DFT results

SevenNet-l3i5 (machine-learned potential) run on La2Ni3Sn (P-6m2, hexagonal) finished: E_form = -0.4 eV/atom
optB86b-vdW run on Y4Sn2N (I4/mmm, tetragonal) finished: V/N = 25 A^3/atom